Crystal  Symmetry  Theory  Result
C6H10AuCl  P41  r2SCAN+rVV10  hole effective mass along the c axis 0.92 m0
rhombohedral FrSbO₃  No. 148  r2SCAN+rVV10  m_h (∥ ab) 4.8 m0; hole effective mass along the c axis 15 m0